* Sb in place of one Si atom 5.4 Å below the Sc-terminated ScSi(010) surface, axes c < a < b: rev-vdW-DF2 (remark: run without spin, though it may be magnetic) vertical offset of Sb above the highest atoms of the clean substrate -5.21 Å, off-centre displacement of the antimony atom 0.18 Å, r(Sb–nearest Si) 2.67 Å, r(Sb–nearest Sc) 2.79 Å, q_Bader(Sb) -1.24 e, maximum host-atom displacement Δr_max 0.21 Å
* single Sb_Ti substitution 2.2 Å below the (100) surface of TiN: rev-vdW-DF2 (remark: run without spin, though it may be magnetic) vertical offset of Sb above the highest atoms of the clean substrate -2.11 Å, off-centre displacement of the antimony atom 0.09 Å, r(Sb–nearest N) 2.16 Å, q_Bader(Sb) 1.82 e, maximum host-atom displacement Δr_max 0.13 Å
* Sb-substituted TiSi(210) (one Si replaced in the terminating Si/Ti plane), b < c < a setting: rev-vdW-DF2 vertical offset of Sb above the highest atoms of the clean substrate 0.44 Å, off-centre displacement of the antimony atom 0.45 Å, r(Sb–nearest Si) 2.67 Å, r(Sb–nearest Ti) 2.72 Å, q_Bader(Sb) -0.91 e, maximum host-atom displacement Δr_max 0.11 Å